With ωB97X-D3(BJ), we obtain for the gas-phase abstraction Al(CH3CH(CH3)O)(CH3)2 + NH2 → Al(CH3CH(CH3)O)(CH2)(CH3) + NH3 a Hirshfeld charge on the Al in the first product of 0.58 e, a N-H distance (new bond in the second product) of 1.01 Å, a N-H Mayer bond order (new bond in the second product) of 1.00 and a Hirshfeld charge on the N in the second product of -0.33 e.